| formula | space group | theory | result |
|---|---|---|---|
| SnAs4Te7 | P-3m1, #164 | r²SCAN+rVV10 | mean Bader basin volume (Sn) 24.1 Å³; mean Bader basin volume (As) 20.9 Å³; mean Bader basin volume (Te) 33.7 Å³ |
| RbCe2(PO4)3 | R-3c, #167 | r²SCAN | mean Bader basin volume (Rb) 28.4 Å³; mean Bader basin volume (Ce) 16.1 Å³; mean Bader basin volume (P) 2.9 Å³; mean Bader basin volume (O) 18.3 Å³ |
| Na2Ga2Te3 | C2/m | r²SCAN+rVV10 | mean Bader basin volume (Na) 10.5 Å³; mean Bader basin volume (Ga) 19.3 Å³; mean Bader basin volume (Te) 48.4 Å³ |
| Nb3Au | P4/mmm, #123 | r²SCAN | mean Bader basin volume (Nb) 16.3 Å³; mean Bader basin volume (Au) 22.3 Å³ |
| Cs4RbReO6 | C2/m, #12 | r²SCAN | mean Bader basin volume (Cs) 32.5 Å³; mean Bader basin volume (Rb) 26.4 Å³; mean Bader basin volume (Re) 8.9 Å³; mean Bader basin volume (O) 15.2 Å³ |
| Hg2In2ClF | Pmc2_1, #26 | r²SCAN+rVV10 | mean Bader basin volume (Hg) 29.1 Å³; mean Bader basin volume (In) 22.5 Å³; mean Bader basin volume (Cl) 25.6 Å³; mean Bader basin volume (F) 13.7 Å³ |
| K2LiPt2O6 | C2/m, #12 | r²SCAN | mean Bader basin volume (K) 18.0 Å³; mean Bader basin volume (Li) 3.1 Å³; mean Bader basin volume (Pt) 12.7 Å³; mean Bader basin volume (O) 13.7 Å³ |
| V(SO4)F3 | Pbcn | r²SCAN+rVV10 | mean Bader basin volume (V) 6.1 Å³; mean Bader basin volume (S) 3.8 Å³; mean Bader basin volume (O) 15.9 Å³; mean Bader basin volume (F) 14.8 Å³ |